{"formula": "ReB2-type WB2", "sg": "No. 194", "xc": "PBEsol", "density of electronic states g(E) within roughly 0.4 eV on either side of the Fermi level [states/eV per atom]": 0.143}
{"formula": "cesium indium fluoride (Cs2InF5)", "sg": "No. 123", "case": "neutral In vacancy, 32 atoms/cell", "xc": "r2SCAN+rVV10", "cell spin magnetic moment [Bohr magnetons]": 3, "maximum site-projected spin moment [Bohr magnetons]": 0.702}
{"formula": "ordered FeSi0.5Ge0.5", "sg": "No. 4", "xc": "r2SCAN", "magnetization M [μ_B/atom]": 0.6, "observed": "FeSi0.5Ge0.5 (alloy, cubic FeSi type, P213): saturation moment per atom 0.1 μB (polycrystal, 5 K, spontaneous moment, SQUID magnetometry)"}
{"formula": "MnAl12", "sg": "Im-3", "case": "Co substituting for Mn, 1 in 4", "xc": "PET-OMat-S (machine-learned potential)", "substitution energy E_sub [eV]": 0.4}